First-principles data

Task: estimate the r2SCAN meta-GGA result for a (001)-oriented Ag₅MgBeAl₅Te₁₂ surface [P1].
Answer: γ_surf 0.31 J m⁻²

Q: What does r2SCAN meta-GGA give for RbMnZnAs2 [I-4m2]?
A: The maximum magnetic moment on an individual atom is 3.88 μ_B, the saturation magnetic polarisation J_s is 0.38 T, the abs(P(E_F)) is 100 % and the energetic preference for ferromagnetism over the lowest-lying alternative ordering is 39 meV per magnetic atom.

Task: estimate the r2SCAN meta-GGA result for a (011̄2) slab of Ca₄Al₆O₁₂(O₂) [R3m].
Answer: γ_surf 1.41 J m⁻²

Task: estimate the HSE06 hybrid DFT result for K₂W₄O₁₃ [P3̄].
Answer: calculated band gap 3.42 eV